Computed values

GeSe (amorphous), reaction Ge-Se + H2O → Ge-OH + H-Se of one molecule with one Ge-Se bond, product of attack on Ge with 3 Se ligands, at one bond of length 2.52 Å selected for a low TS, leaving Se attached to 2 Ge at 89° relative to the bond; r2SCAN+rVV10 (remark: a learned potential made the glass; the attacked bond doesn't fully break); interatomic distance from the attacked Ge center to the leaving-group Se: 3.00 angstrom; distance between the attacked Ge and the O of the molecule: 1.86 angstrom; separation of the migrating hydrogen from the molecule-derived oxygen: 4.19 angstrom; distance between the leaving-group selenium and the transferring hydrogen: 1.49 angstrom
restructured clean β-Si3N4(0001) after N-to-Br exchange of 4.0 N nm⁻² at 3 Br per N removed, 1.50 nm² surface cell; r2SCAN+rVV10 (remark: a rebuilt layer, which a real surface needn't reach; from a provisional projection); pre-modification mean ICOHP of the back bonds to N that survive, at surface Si that becomes bonded to 1 added Br: -7.69 eV; average Si-N back-bond ICOHP after surface modification (unbroken bonds, surface Si with 1 added Br): -7.98 eV
SiO2(101) (α-cristobalite, 4.9 single silanols/nm²), reaction Zr-O-H* + InMe3 → Zr-O-InMe2* + CH4 (next cycle's ligand exchange; following O-H* + ZrCl4 → O-ZrCl3* + HCl and then O-ZrCl3* + H2O → O-ZrCl2(OH)* + HCl and then O-ZrCl2(OH)* + H2O → O-ZrCl(OH)2* + HCl and then O-ZrCl(OH)2* + H2O → O-Zr(OH)3* + HCl; the grafted Zr is bonded to one O and one OH of the surface), 1.63 nm² supercell; transition-state theory on rev-vdW-DF2//r2SCAN+rVV10 (remark: r2SCAN+rVV10 missed its lab check on barriers); log10 of the reaction rate per free site (s⁻¹) from the gas phase at 1 Torr and 100 °C: 2.9; log10 of the reaction rate per free site (s⁻¹) from the gas phase at 1 Torr and 200 °C: 2.1; log10 of the reaction rate per free site (s⁻¹) from the gas phase at 1 Torr and 300 °C: 1.6; log10 of the reaction rate per free site (s⁻¹) from the gas phase at 1 Torr and 400 °C: 1.2; log_10 k(100 °C) for barrier crossing by the adsorbed reactant (k in s⁻¹): 5.9; log_10 k(200 °C) for barrier crossing by the adsorbed reactant (k in s⁻¹): 7.0
slab model of the antipolar orthorhombic Pbca Hf0.5Zr0.5O2 (001) surface (free-standing, 6 cation layers), indexed on a 10.0 × 5.2 × 5.1 Å cell, Hf and Zr in alternate planes, bare, doped with 1 Si for Hf per 53 Å² cell, dopants in the outermost cation layer; r2SCAN+rVV10 (remark: not checked against measurements); mean Si ECoN: 3.9; average bond length d_avg at the Si site: 1.633 angstrom; mean net atomic charge of Si from Bader analysis: 3.21 e; bond-vector change averaged over bonds far from the dopants: 0.02 angstrom